Simulation summary

hexagonal diamond Sn in P63/mmc, Sb substituting for Sn, 1 in 36 / PET-MAD-S 1.6 (machine-learned potential) / substitution energy 0.17 eV